DFT results

1. Hg4S2SeTe (#1), P1 ordering, 50% unlike pairs: PBE energy relative to the Cm order with 46% unlike pairs -4.682 meV/atom